crystal; space group; functional; atomic volume [Å³/atom]
Hf2SnBi3; P-4m2; AM05; 25.1